formula  space group  method  Frohlich mass (hole) [m0]  electron effective mass in the Fröhlich model [m0]
NaYP2S6  #2  r²SCAN  2.0  1.2